Computed values

HfSn2S6 (P-31m), sheet, 2 layers | HSE06+D3 | computed Eg: 1.96 eV
AuCa₄Mg (F4̄3m) | r2SCAN+SOC | heat of formation: -0.38 eV per atom